compound & case & method & remark & result \\
\hline
amorphous SiO$_2$ with 4.1 OH per 100 Å² of surface & FC6H4NH2 adsorbed, 1.45 nm² supercell, gas pressure 10 Pa & transition-state theory on r²SCAN+rVV10 & not checked against measurements; one patch of a glass that a learned potential made; the slab has a lower form & log10 of the equilibrium fractional coverage by the intact molecule, ignoring reactions (250 °C) -3.9 \\
amorphous Si$_3$N$_4$ with surface densities of 4.3 NH$_2$ and 4.3 NH per nm² & H2 adsorbed on a full inhibitor layer of butanoic acid (bound by nPrCOOH + NH2* → C4H7O2* + NH3; 4.3 per nm²), 1.16 nm² supercell, gas pressure 10 Pa & transition-state theory on HSE06-D3(BJ)//r²SCAN+rVV10 & r2SCAN+rVV10 missed its lab check on layers' densities and losses; one patch of a glass that a learned potential made; the slab has a lower form & log10 of the equilibrium fractional coverage by the intact molecule, ignoring reactions (250 °C) -7.3 \\
clean (0001) facet of Ru & tetrakis(dimethylamido)titanium adsorbed on a full inhibitor layer of (dimethylamino)trimethylsilane (bound by SiMe3(NMe2) → SiC5H14N* + ½ H2; 1.9 per nm²), 1.57 nm² supercell, gas pressure 10 Pa & transition-state theory on rev-vdW-DF2//r²SCAN+rVV10 & not checked against measurements; with estimated vibrations & log10 of the equilibrium fractional coverage by the intact molecule, ignoring reactions (250 °C) -10.2 \\
bare W(110) & MoCl5 adsorbed on a full inhibitor layer of 3-hexyne (bound by hexyne → C6H9* + ½ H2; 3.4 per nm²), 1.48 nm² cell, gas at 10 Pa & transition-state theory on r²SCAN+rVV10 & not checked against measurements; each molecule is taken to wait as the bound ion; the adsorbed precursor is ionized, so this holds only at about one per cell; with estimated vibrations & log10 of the equilibrium fractional coverage by the intact molecule, ignoring reactions (400 °C) -2.2 \\